Simulation summary

r2SCAN meta-GGA gives GaRhNiSc [F-43m] an absorption cross section per particle volume (C_abs/V) for a small sphere immersed in water, 400 to 700 nm of 16 μm²/μm³ and an absorption cross section per particle volume (C_abs/V) for a small sphere immersed in water, 700 to 1350 nm of 6.8 μm²/μm³.
r²SCAN+rVV10 gives ScLuS2Cl2 [Pmm2] an electron effective mass of 1.60 m0.
r²SCAN+rVV10 gives Os2NBr8 [P-1] a net spin moment of 0.0 Bohr magnetons per atom.
r2SCAN meta-GGA gives InAu6La [Pmm2] a N(EF) including spin-orbit coupling of 0.37 per eV per atom.
r2SCAN meta-GGA gives Sc4Pt3Zn [R-3m] a calculated Eg of 0.0 eV.
r²SCAN+rVV10 gives C22H30Cl4N8Pd [P-1] a number of 4d electrons per palladium atom in filled states of 8.8, a band center ε_4d − E_VBM of occupied Pd states of -1.38 eV, a number of 2p electrons per carbon atom in filled states of 2.8, a band center ε_2p − E_VBM of occupied C states of -5.53 eV, a number of 2p electrons per nitrogen atom in filled states of 3.3 and a band center ε_2p − E_VBM of occupied N states of -4.55 eV.
r2SCAN meta-GGA predicts that MnCrTaTi [F-43m] has a partial DOS of Ti 3d states at EF per eV and Ti atom of 0.81, a partial DOS of Ta 5d states at EF per eV and Ta atom of 0.46, a partial DOS of Cr 3d states at EF per eV and Cr atom of 1.19 and a partial DOS of Mn 3d states at EF per eV and Mn atom of 0.63.
r²SCAN shifted to the HSE06 gap predicts that Na2Cr2TiS6 [C2/m] has a calculated onset energy in excess of the band gap Eg of 0.14 eV, a direct absorption edge (α = 10 μm⁻¹) of 2.04 eV and an ideal PCE at 0.5 μm absorber thickness (direct transitions only) of 22.5 %.
r2SCAN meta-GGA gives SrZn2GaSn [I4mm] an average volume per atom of 22 Å³/atom.
r2SCAN meta-GGA gives In2Rh6N [Fm-3m] an absorption cross section per particle volume (C_abs/V) for a small sphere immersed in water, 400 to 700 nm of 15 μm²/μm³ and an absorption cross section per particle volume (C_abs/V) for a small sphere immersed in water, 700 to 1350 nm of 3.1 μm²/μm³.
r²SCAN+U+rVV10 gives Pa6FeCl15 [I4/mmm] a net spin moment of 0.0 Bohr magnetons per atom.
HSE06 hybrid DFT predicts that NiPd3As2 [Ibam] has a calculated Eg of 0.0 eV.
r2SCAN meta-GGA predicts that the 119Sn Mössbauer resonance in Sn2Ir3Mg2 [R-3m] has an isomeric shift of Sn referred to CaSnO3 or SnO2 of 1.35 mm/s, a quadrupolar splitting for Sn of -1.23 mm/s, an EFG tensor eigenvalue Vzz for Sn of 14.8 ×10²¹ V/m² and a (Vxx − Vyy)/Vzz at the Sn site of 0.00.
r²SCAN+rVV10 shifted to the HSE06 gap gives Cs2HI [R-3m] an index of refraction at 589 nm for light polarized perpendicular to the c-axis of 1.74 and a nc(589 nm) of 1.77.
r2SCAN meta-GGA predicts that AlGa2ZnCa [I-4m2] has a magnitude of CQ(Zn) of 7.71 MHz, a highest NQR transition frequency for Zn of 2.31 MHz, an EFG tensor eigenvalue Vzz for Ga of 1.91 ×10²¹ V/m², a (Vxx − Vyy)/Vzz at the Ga site of 0.51, a magnitude of CQ(Ga) of 7.89 MHz and a highest NQR transition frequency for Ga of 4.11 MHz.
r2SCAN meta-GGA predicts that HfNbSi2P2 [P4mm] has an absorption cross section per particle volume (C_abs/V) for a small sphere immersed in water, 400 to 700 nm of 7.3 μm²/μm³ and an absorption cross section per particle volume (C_abs/V) for a small sphere immersed in water, 700 to 1350 nm of 5.5 μm²/μm³.
r²SCAN+rVV10 gives Ba3Si2P4 [C2/c] a band gap pressure coefficient of -72.9 meV/GPa, a calculated hydrostatic deformation potential of the gap (dE_g/dlnV) of 3.25 eV, a calculated V(∂Eg^dir/∂V) of 3.14 eV and a bulk modulus under hydrostatic loading of 44.6 GPa.
r²SCAN+rVV10 predicts that TaTiSe4 [P2/m] has a bulk resistivity times mean free path along the axis where the product is largest of 205 ×10⁻¹⁶ Ω m².
r2SCAN meta-GGA gives BiAuPd [Cmcm] an average volume per atom of 21 Å³/atom.
r²SCAN+rVV10 predicts that C11H13N5O6 [P-1] has a number of 2p electrons per nitrogen atom in filled states of 2.8 and a band center ε_2p − E_VBM of occupied N states of -6.86 eV.
r2SCAN meta-GGA gives AuScSi [P21/m] a mean Bader effective charge QB of Sc of 1.58 e, a mean Bader effective charge QB of Au of -1.15 e and a mean Bader effective charge QB of Si of -0.43 e.
r2SCAN meta-GGA gives ZnRu2Nb2 [Cmcm] a calculated Eg of 0.0 eV.
r²SCAN+rVV10 predicts that HgYKSe3 [Cmcm] has an electron effective mass along [100] of 0.22 m0, an electron effective mass me* along the c direction of 0.24 m0 and a me* along b of 0.36 m0.
r2SCAN meta-GGA predicts that PdSe [P63/mmc] has a D(EF) of 0.46 per eV per atom.
r2SCAN meta-GGA predicts that Zr6MnGa2 [P-62m] has an EFG tensor eigenvalue Vzz for Mn of 4.57 ×10²¹ V/m², a (Vxx − Vyy)/Vzz at the Mn site of 0.14, a magnitude of CQ(Mn) of 36.5 MHz, a highest NQR transition frequency for Mn of 10.9 MHz, an EFG tensor eigenvalue Vzz for Ga of 8.66 ×10²¹ V/m² and a (Vxx − Vyy)/Vzz at the Ga site of 0.01.
r2SCAN meta-GGA gives Pt6RhZr [P4/mmm] a net spin moment of 0.2 Bohr magnetons per atom.
r2SCAN meta-GGA gives W3V8Ti [P3m1] an imaginary part of the dielectric constant due to interband transitions at 3 eV of 21 and an imaginary part of the dielectric constant due to interband transitions at 5 eV of 16.
r²SCAN+rVV10 gives Pd2La2Te [P4/mbm] a B0 of 80 GPa.
r²SCAN+SOC predicts that NaZnMoO5H [Pnma] has a spin-orbit-induced spin splitting in the valence band of 0.00 meV, a valence-band spin-splitting strength αv of 0.00 eV Å, a spin splitting of the conduction band of 0.00 meV and a CB spin-splitting coefficient α of 0.00 eV Å.
r²SCAN+rVV10 predicts that Eu3InO [Pm-3m] has a distance between the nearest europium and oxygen atoms of 2.50 angstrom and a distance between the nearest europium and indium atoms of 3.53 angstrom.
r²SCAN+rVV10 predicts that MgK3Rb3Br8 [R-3m] has a valence-band separation Ev1 − Ev2 of 0.00 eV.
r2SCAN meta-GGA gives RuMgF6 [R-3] an elastic modulus c15 of 1.3 GPa.